Computed values

crystal  space group  system  method  remark  result
antiparallel bilayer of BN sliding from Ab Ba to Ab Cb stacking  -  stacking notation starts at the bottom, capitals mark anions  optB86b-vdW  not checked against measurements  peak interlayer shear stress (out of Ab Ba stacking) 301 MPa
amorphous-phase La2Si2O7  -  reaction Si-O + H2 → Si-H + H-O of one molecule with one Si-O bond, at one 1.63 Å bond picked for a low transition state, with the attacked Si bonded to 4 O, and the leaving O to 1 Si and 2 La at angles of 99° and 124° to the bond, at the transition state  r2SCAN+rVV10  a learned potential made the glass; other bonds change too; the highest of 2 saddles; a higher saddle may lie on the way  Bader charge on Si at the site of attack 3.20 e; partial charge (Bader) on the leaving O -1.51 e; Bader charge q of the attacking H from the incoming molecule -0.60 e; partial charge (Bader) on the transferred H 0.66 e
W2C  #162  K diffusion by exchange with a vacancy, W sublattice, paired with V_W, rich limits at the elemental references or the onset of spontaneous vacancy formation, other compounds not considered  optB86b-vdW on r2SCAN geometries  the same calculation in r2SCAN missed its lab check; diffusion in real samples may be far faster  activation energy of diffusion with equilibrium vacancies, W-rich 4.37 eV; activation energy of diffusion with equilibrium vacancies, C-rich 4.29 eV
excess Sb atom dissolved in P-doped SiO2 glass with P:Si of 1:8  -  q = +2 e, Fermi level in mid-gap, arithmetic mean over the global-minimum sites of the cells  r2SCAN meta-GGA  not checked against measurements; the glass is a bond-switching model  heat of solution relative to bulk Sb 3.96 eV; solution energy with a gas-phase Sb atom as reference 1.42 eV
amorphous Ga-Zn mixed oxide with a molar Ga-to-Zn ratio of 1:5  -  11 O atoms (those within 4 Å of the defect) at interstitial H (charge -1; as H on metal; nearest metals Zn at 1.6 Å, Zn at 1.7 Å, Zn at 3.1 Å, Zn at 3.5 Å and Ga at 3.5 Å)  r2SCAN meta-GGA  not checked against measurements; a learned potential made the glass; usually not the lowest form at this charge; includes a lasting rearrangement of the glass; without the cell's charged background, about 0.2 eV higher per unit of positive charge  average initial-state O 1s core-level binding energy shift relative to the same atoms in the defect-free structure -0.06 eV
Cu  #225  substitutional-interstitial V-C pair (V on the Cu site), 108-atom host supercell  RPBE on rescaled r2SCAN geometries  not checked against measurements; only an order of magnitude, with no vibrational entropy  base-10 logarithm of the mass-action constant for pair formation at 100 °C (dilute solution, concentrations per host atom) 15.2; base-10 logarithm of the mass-action constant for pair formation at 400 °C (dilute solution, concentrations per host atom) 8.8
amorphous HfO2 on an amorphous InGaZnO4 substrate  -  O vacancy (charge 0; 6.3 Å into the amorphous InGaZnO4 from the interface; nearest its centre are Ga at 1.5 Å, In at 1.9 Å and O at 2.6 Å) in a stack  PBEsol on HSE06 geometries  atoms' shifts narrowly missed their lab check; one small model of the interface; includes a wider rearrangement of the stack  defect-induced Ga 2p BE shift in the initial-state approximation (one atom, 1.5 Å from the defect center) 0.32 eV; defect-induced In 3d BE shift in the initial-state approximation (one atom, 1.9 Å from the defect center) 0.29 eV; defect-induced O 1s BE shift in the initial-state approximation (one atom, 2.6 Å from the defect center) -0.01 eV; defect-induced initial-state O 1s binding-energy shift for one atom 2.9 Å from the defect center (lower-valued of 2 site types at that distance) -0.17 eV; defect-induced O 1s core-level binding energy shift (initial-state approximation, single atom at 2.9 Å from the defect centre, higher-valued of 2 groups there) 0.15 eV; defect-induced Ga 2p BE shift in the initial-state approximation (one atom, 2.9 Å from the defect center) -0.01 eV
surface reaction AlH(CH3)Cl* → Al(CH3)Cl* + H* over θ-CuAl2(101) (Al/Cu termination)  -  -  harmonic transition-state theory on r2SCAN+rVV10//rev-vdW-DF2  the same calculation in rev-vdW-DF2 missed its lab check on barriers  log10 of the forward rate coefficient in s⁻¹ at 200 °C 13.0; log10 of the forward rate coefficient in s⁻¹ at 300 °C 13.1; log10 of the forward rate coefficient in s⁻¹ at 400 °C 13.1; log10 of the reverse reaction rate per site in s⁻¹ at unit coverages and 300 °C 10.0; log10 γ at 300 °C, γ = reaction probability per gas-surface collision 0.0
intermediate in the aqueous cleavage of the Si-C bond of SiF3-CH2F (a cluster model of a low-k film, as made or after a plasma) by water  -  3 further explicit waters, in pure water, associative path; at this point: adduct  ωB97M-V/SMD//B3LYP-D4  -  Si–C(leaving group) Wiberg bond index 0.72; central Si atomic charge (IAO) 1.92 e; IAO charge q(C) of the leaving atom -0.40 e; Wiberg index of the Si–O bond just formed 0.67
Pt  #225  Ti substituting for Pt at the (111) coherent twin boundary  r2SCAN meta-GGA  not checked against measurements; the reference site may not be converged  segregation energy at the site closest to the fault plane (negative = bound) 0.005 eV; minimum segregation energy among sites near the fault, negative if attractive -0.036 eV
TaN  #225  freestanding 0.78 nm thick membrane with (110) surface orientation, made, number of atomic layers N = 5  RPBE on rescaled r2SCAN geometries  -  electronic density of states at the Fermi energy, N(EF) 0.451 states/(eV atom)
amorphous mixed oxide of indium, gallium and zinc in the atomic proportions 3:2:1  -  Ga atom (bonded to 4 O; 2.61 Å from the defect) at interstitial H (charge -1; as a hydroxyl; nearest metals In at 2.5 Å, In at 2.6 Å, Ga at 2.6 Å, In at 2.6 Å and In at 2.8 Å)  HSE06 on r2SCAN geometries  such values missed their lab check; a learned potential made the glass; it may ionize in a larger cell; metals trap two of the electrons, and in HSE06 such forms are almost never as stable as charge +1  ⁷¹Ga quadrupolar coupling constant C_Q 18.3 MHz
amorphous Ga-Zn mixed oxide with a molar Ga-to-Zn ratio of 2:1  -  O atom (bonded to 2 Ga and 1 Zn at 1.79 to 2.02 Å), no defects, quench #5  r2SCAN with semicore states  such values missed their lab check; a learned potential made the glass  oxygen-17 quadrupolar coupling C_Q 5.51 MHz
ZrO2  #137  point defect Co_Zr  r2SCAN with HSE06 band edges  less sure for a partly filled d or f shell; the host's gap may be too narrow; this method missed its lab check  (-/0) CTL above the VBM 1.59 eV; (-/0) CTL below the CBM 4.12 eV; (2-/-) CTL above the VBM 2.49 eV; (2-/-) CTL below the CBM 3.22 eV
low quartz (SiO2)  -  nearest-neighbor K_i–Al_Si pair, lowest formation energy configuration for each q  DD-r2SCAN  depends on the cell's size; not checked against measurements  Ω_rel at q = 0 45.5 Å³; rate of change of formation energy with (001) in-plane biaxial tensile strain at charge 0 -213 meV/%; strain sensitivity of the defect formation energy under [100] uniaxial tensile stress, signed minimum over orientations (q = 0) -126 meV/%; strain derivative of the defect formation energy for uniaxial stress along [100] (tensile strain positive), charge state 0, maximum over defect orientations -66 meV/%
monoclinic HfO2  -  nearest-neighbor Ta_Hf–Lu_Hf pair, charge -1, spin 1/2, about C1 symmetry, nucleus: Lu with 7 O at 2.15 to 2.35 Å, part of the defect, 3.3 Å from the atom with the most spin  HSE06 hybrid DFT  the isotropic part lacks core polarization  ¹⁷⁵Lu isotropic hyperfine parameter a 12.9 MHz; anisotropic ¹⁷⁵Lu hyperfine constant b (A∥ = a + 2b) 0.69 MHz
the reactant complex of the gas-phase protolysis Ni(CH3O)Cl + CH3OH → Ni(CH3O)2 + HCl  -  triplet  ωB97X-D3(BJ)  -  relative entropy at 298 K and 1 bar (vs. separated reactants) -152.8 J/(mol K); q_Hirshfeld (first reactant fragment) -0.21 e; α minus β electron population on the first reactant's atoms 1.95
aqueous cleavage of the Si-C bond of SiF3-CH2SiH3 (a cluster model of SiC or SiCO) by water (helped by ethylenediamine)  -  3 additional explicit water molecules, 1 M etchant, associative mechanism  r2SCAN-D4/SMD//B3LYP-D4  this method missed its lab check  Gibbs free energy barrier at 25 °C (largest rise from the reactants or any preceding minimum) 124.8 kJ mol⁻¹; log10 of the Eyring rate constant per bond (s⁻¹) at 25 °C and 1 M etchant -9.1
4H-SiC  P63mc  F on C's site next to Ga on Si's site, 4H polytype, charge +1, spin 1/2, on the hexagonal site of Si and the quasi-cubic site of C, about C1 symmetry, nucleus: Si with 4 C at 1.88 to 1.89 Å, 2.91 Å from the atom with the most spin  HSE06 hybrid DFT  this charge is never the stable one; the isotropic part lacks core polarization  ²⁹Si principal hyperfine coupling constant (smallest in magnitude) -29.8 MHz; ²⁹Si A-tensor principal component of second-largest magnitude -31.0 MHz; largest-magnitude principal component of A(²⁹Si) -36.6 MHz
initially bare diamond(100), with symmetric dimers (2×1), after adsorbing 11.9 HF per nm²  -  removal of one surface atom as CF4(g), 1.01 nm² cell  RPBE//r2SCAN+rVV10  not checked against measurements; an upper bound; r2SCAN+rVV10's magnetism here may be an artefact  energy required for removal at the least strongly held site found, any ligands being taken from the surface 5.14 eV
Rh  #225  (111) cleavage through a layer of substitutional Ag on Rh sites, Ag coverage 4.0 atoms nm⁻² or 1 per 4 primitive 1×1 cells, no net cell charge, cleavage through a 2.19 Å interlayer gap  r2SCAN meta-GGA  not checked against measurements; r2SCAN probably overstates the clean faces' magnetism  rigid ΔW_sep per Ag atom (doped minus pure crystal) -0.84 eV; maximum traction under rigid separation 30.1 GPa; peak traction change Δσ_max/σ_max,0 relative to the pure crystal -12.9 %
cubic rocksalt (B1) ZnO with 16.7% manganese substitution on the cation sublattice  -  fully relaxed, single Zn40Mn8O48 SQS  r2SCAN+rVV10  this method missed its lab check; a structure has almost no gap, so the k-mesh may be too coarse  energy relative to the wurtzite-type (B4) structure 117.4 meV per formula unit
bixbyite In2O3  Ia-3  Hf on In's site next to Mg on In's site, in its lowest form at each charge  r2SCAN meta-GGA  not checked against measurements  Ω_rel at q = 0 -6.4 Å³; minimum dE_f/dε over defect orientations for biaxial tensile strain in the (001) plane, charge state 0 63 meV/%; maximum dE_f/dε over defect orientations for biaxial tensile strain in the (001) plane, charge state 0 73 meV/%; strain sensitivity of the defect formation energy under [110] uniaxial tensile stress, signed minimum over orientations (q = 0) 17 meV/%; strain derivative of the defect formation energy for uniaxial stress along [110] (tensile strain positive), charge state 0, maximum over defect orientations 29 meV/%
O vacancy in the near-interface region of SiO2 on polar-face Al0.25Ga0.75N  -  interface 2 between Al0.25Ga0.75N (N face, (000-1)) and amorphous SiO2, 1.4 Å into the SiO2, 2 Si nearest neighbours, EF at VBM (Al0.25Ga0.75N), with respect to O2 molecules  HISS  one site in one model; not checked against measurements  E_form(q = +1) 3.50 eV; E_form(q = 0) 5.23 eV